{"compound": "Sc5Mg2RuRh2", "space_group": "P4/mbm", "method": "r2SCAN", "Bader volume averaged over Sc sites [Å³]": 12.8, "Bader volume averaged over Mg sites [Å³]": 16.1, "Bader volume averaged over Ru sites [Å³]": 35.1, "Bader volume averaged over Rh sites [Å³]": 34.4}
{"compound": "ordered Sr3As1.5P0.5", "space_group": "P21/c", "method": "r2SCAN+rVV10", "Bader volume averaged over Sr sites [Å³]": 23.0, "Bader volume averaged over As sites [Å³]": 52.9, "Bader volume averaged over P sites [Å³]": 45.3}
{"compound": "Zr5C3N2", "space_group": "R-3m", "method": "r2SCAN", "Bader volume averaged over Zr sites [Å³]": 11.4, "Bader volume averaged over C sites [Å³]": 14.3, "Bader volume averaged over N sites [Å³]": 13.3}
{"compound": "K3NaMg2Cl8", "space_group": "P-3m1", "method": "r2SCAN+rVV10", "Bader volume averaged over K sites [Å³]": 23.7, "Bader volume averaged over Na sites [Å³]": 8.3, "Bader volume averaged over Mg sites [Å³]": 5.8, "Bader volume averaged over Cl sites [Å³]": 37.9}
{"compound": "AgCrHfS4", "space_group": "P2/m", "method": "r2SCAN", "Bader volume averaged over Ag sites [Å³]": 18.6, "Bader volume averaged over Cr sites [Å³]": 9.7, "Bader volume averaged over Hf sites [Å³]": 12.0, "Bader volume averaged over S sites [Å³]": 25.5}
{"compound": "Y4GeSe3", "space_group": "I4/mmm", "method": "r2SCAN", "Bader volume averaged over Y sites [Å³]": 16.1, "Bader volume averaged over Ge sites [Å³]": 34.9, "Bader volume averaged over Se sites [Å³]": 31.9}
{"compound": "K3TlAs2", "space_group": "Ibam", "method": "r2SCAN+rVV10", "Bader volume averaged over K sites [Å³]": 25.2, "Bader volume averaged over Tl sites [Å³]": 26.9, "Bader volume averaged over As sites [Å³]": 49.7}
{"compound": "BaCu2Se2", "space_group": "I4/mmm", "method": "r2SCAN", "Bader volume averaged over Ba sites [Å³]": 26.2, "Bader volume averaged over Cu sites [Å³]": 13.8, "Bader volume averaged over Se sites [Å³]": 26.9}
{"compound": "Sr3CaPa2N6", "space_group": "C2/m", "method": "r2SCAN", "Bader volume averaged over Sr sites [Å³]": 17.5, "Bader volume averaged over Ca sites [Å³]": 12.5, "Bader volume averaged over Pa sites [Å³]": 17.2, "Bader volume averaged over N sites [Å³]": 17.0}
{"compound": "Sr2ZnGa", "space_group": "Fm-3m", "method": "r2SCAN", "Bader volume averaged over Sr sites [Å³]": 21.5, "Bader volume averaged over Zn sites [Å³]": 34.1, "Bader volume averaged over Ga sites [Å³]": 39.9}
{"compound": "C10H14MnN8O2", "space_group": "P-1", "method": "r2SCAN+rVV10", "Bader volume averaged over Mn sites [Å³]": 9.8, "Bader volume averaged over C sites [Å³]": 7.9, "Bader volume averaged over O sites [Å³]": 16.4, "Bader volume averaged over N sites [Å³]": 16.7, "Bader volume averaged over H sites [Å³]": 6.1}
{"compound": "ordered Hf2.5Zr2.5Ga3", "space_group": "Amm2", "method": "r2SCAN", "Bader volume averaged over Hf sites [Å³]": 17.1, "Bader volume averaged over Zr sites [Å³]": 18.1, "Bader volume averaged over Ga sites [Å³]": 23.9}
{"compound": "Ta2WRh", "space_group": "P4/mmm", "method": "r2SCAN", "Bader volume averaged over Ta sites [Å³]": 14.2, "Bader volume averaged over W sites [Å³]": 18.3, "Bader volume averaged over Rh sites [Å³]": 18.7}
{"compound": "Mg30MnFeO32", "space_group": "P4/mmm", "method": "r2SCAN+U", "Bader volume averaged over Mg sites [Å³]": 4.5, "Bader volume averaged over Mn sites [Å³]": 9.0, "Bader volume averaged over Fe sites [Å³]": 8.9, "Bader volume averaged over O sites [Å³]": 14.0}
{"compound": "ScMg2Zn", "space_group": "Cmcm", "method": "r2SCAN", "Bader volume averaged over Sc sites [Å³]": 14.6, "Bader volume averaged over Mg sites [Å³]": 10.9, "Bader volume averaged over Zn sites [Å³]": 39.9}
{"compound": "Gd3BiSn4O14", "space_group": "R-3m", "method": "r2SCAN", "Bader volume averaged over Gd sites [Å³]": 14.5, "Bader volume averaged over Bi sites [Å³]": 17.2, "Bader volume averaged over Sn sites [Å³]": 10.0, "Bader volume averaged over O sites [Å³]": 13.5}
{"compound": "nickel antimony sulfide", "space_group": "Pmn21", "method": "r2SCAN", "Bader volume averaged over Ni sites [Å³]": 12.0, "Bader volume averaged over Sb sites [Å³]": 21.9, "Bader volume averaged over S sites [Å³]": 20.4}
{"compound": "CoInTiS3", "space_group": "P21/m", "method": "r2SCAN", "Bader volume averaged over Co sites [Å³]": 11.9, "Bader volume averaged over In sites [Å³]": 28.3, "Bader volume averaged over Ti sites [Å³]": 9.1, "Bader volume averaged over S sites [Å³]": 24.6}
{"compound": "Cd3O2Cl2", "space_group": "P21/c", "method": "r2SCAN", "Bader volume averaged over Cd sites [Å³]": 16.4, "Bader volume averaged over O sites [Å³]": 13.7, "Bader volume averaged over Cl sites [Å³]": 26.6}
{"compound": "RbBiP2S6", "space_group": "P21", "method": "r2SCAN+rVV10", "Bader volume averaged over Rb sites [Å³]": 27.1, "Bader volume averaged over Bi sites [Å³]": 22.0, "Bader volume averaged over P sites [Å³]": 10.9, "Bader volume averaged over S sites [Å³]": 29.7}
{"compound": "SrYCuS3", "space_group": "Pnma", "method": "r2SCAN", "Bader volume averaged over Sr sites [Å³]": 18.7, "Bader volume averaged over Y sites [Å³]": 14.1, "Bader volume averaged over Cu sites [Å³]": 13.3, "Bader volume averaged over S sites [Å³]": 28.3}
{"compound": "C14H26N4O10", "space_group": "P-1", "method": "r2SCAN+rVV10", "Bader volume averaged over C sites [Å³]": 8.0, "Bader volume averaged over H sites [Å³]": 3.8, "Bader volume averaged over O sites [Å³]": 17.0, "Bader volume averaged over N sites [Å³]": 12.6}
{"compound": "LuNiGe2", "space_group": "Cmcm", "method": "r2SCAN", "Bader volume averaged over Lu sites [Å³]": 15.0, "Bader volume averaged over Ni sites [Å³]": 14.3, "Bader volume averaged over Ge sites [Å³]": 19.2}
{"compound": "Ba2AgZn6Al", "space_group": "C2/m", "method": "r2SCAN", "Bader volume averaged over Ba sites [Å³]": 29.6, "Bader volume averaged over Ag sites [Å³]": 25.2, "Bader volume averaged over Zn sites [Å³]": 21.7, "Bader volume averaged over Al sites [Å³]": 17.2}